According to HSE06, an O vacancy with added NH near the interface of HfO2/SiO2 on Si(001) (0.1 Å from the upper (001) face of Si, interface 1, into amorphous SiO₂) (remark: one site in one model) has a net spin moment (charge state 0) of 0.00 μB. According to HSE06, O on N's site with added H near the interface of Si3N4 on the polar faces of GaN (1.4 Å into the GaN from interface 1, the Ga face, (0001), of GaN against Si3N4) (remark: one site in one model) has a net spin moment (charge state +1) of 1 μB and a largest Hirshfeld spin of one atom, on Ga (charge state +1) of 0.30 μB. According to HSE06, H interstitial near the Ge(111) interface with GeO₂ (1.5 Å deep in the amorphous GeO₂ measured from interface #1, number of O bonds 1 for charge +1 e and 1 for charge -1 e) (remark: one site in one model; the H stays a proton, with its electrons on the stack's own atoms) has a net spin moment (charge state -1) of 0.00 μB, a length of the H atom's shortest bond, to O (charge state -1) of 0.975 Å and an intrinsic atomic orbital (IAO) charge of the H atom (charge state -1) of 0.37 e. According to HSE06, N_O near the a-HfO₂/a-SiO₂ interface (distance to interface 1 = 1.3 Å, in a-HfO₂, Hf coordination number 3) (remark: one site in one model) has a net spin moment (charge state -1) of 0.00 μB, a length of the N atom's shortest bond, to Hf (charge state -1) of 2.008 Å and an intrinsic atomic orbital (IAO) charge of the N atom (charge state -1) of -0.90 e. At the HSE06 level, C_O + F near the interface of amorphous HfO₂ on amorphous InGaZnO₄ (distance from interface 1 into the amorphous InGaZnO₄: 3.1 Å) (remark: one site in one model) shows a net spin moment (charge state +5) of 0.00 μB. According to HSE06, a regular O atom (as a self-trapping site) near the interface of SiO2 on Si3N4 (distance to interface 1 = 2.5 Å, in a-SiO₂, Si coordination number 2) (remark: one site in one model) has a net spin moment (charge state 0) of 0.00 μB. According to HSE06, substitutional Si on the S site in freestanding GaS monolayer (remark: such sites, shapes and spins missed their lab check) has a net spin moment (charge +2) of 0.0 μB, a distance from the Si atom to its nearest neighbour, Ga (charge +2) of 2.31 Å, a Bader charge of the Si atom (charge +2) of -0.25 e, a net spin moment (charge +1) of 1 μB, a distance from the Si atom to its nearest neighbour, S (charge +1) of 2.26 Å and a Bader charge of the Si atom (charge +1) of 0.26 e. At the HSE06 level, a Ge vacancy defect near the (001) Ge/HfO₂ interface (0.5 Å into the Ge from interface 1, the upper (001) face of Ge against HfO2, at a site bonded to 2 Ge + 2 O) (remark: one site in one model) shows a net spin moment (charge state -3) of 1 μB, a shortest distance across the vacancy, O-Ge (charge state -3) of 1.85 Å and a largest Hirshfeld spin of one atom, on Ge (charge state -3) of 0.17 μB. At the HSE06 level, a V_O centre in the near-interface region of the SiO₂/4H-SiC(11̄00) system (distance to interface 1 = 4.4 Å, in a-SiO₂, Si coordination number 2) (remark: one site in one model) shows a net spin moment (charge state +1) of 1 μB, a shortest distance across the vacancy, Si-Si (charge state +1) of 5.00 Å and a largest Hirshfeld spin of one atom, on Si (charge state +1) of 0.66 μB. According to HSE06, (V_N + Cl) near the interface of GaN(0001) with overlying Al₂SiO₅ (Ga-face GaN(0001)/Al₂SiO₅, interface no. 1, 1.5 Å on the GaN side) (remark: one site in one model) has a net spin moment (charge state +2) of 0.00 μB, a length of the Cl atom's shortest bond, to Ga (charge state +2) of 2.315 Å and an intrinsic atomic orbital (IAO) charge of the Cl atom (charge state +2) of 0.02 e. At the HSE06 level, isolated In adatom on an unsupported 1T-ZrSe₂ monolayer (remark: a carrier spreads over the cell; such sites, shapes and spins missed their lab check) shows a net spin moment (charge 0) of 1 μB, a distance from the In atom to its nearest neighbour, Se (charge 0) of 3.00 Å, a height of the In atom above the sheet's outer atomic plane (charge 0) of 2.07 Å and a Bader charge of the In atom (charge 0) of 0.72 e. According to HSE06, Si on Al's site near the interface of Al2O3 on Si(001) (interface no. 2, lower (001) face of Si/amorphous Al₂O₃, 7.1 Å from the interface into the Al₂O₃, site coordinated by 5 O) (remark: one site in one model) has a net spin moment (charge state +1) of 0.00 μB, a length of the Si atom's shortest bond, to O (charge state +1) of 1.567 Å and an intrinsic atomic orbital (IAO) charge of the Si atom (charge state +1) of 1.77 e.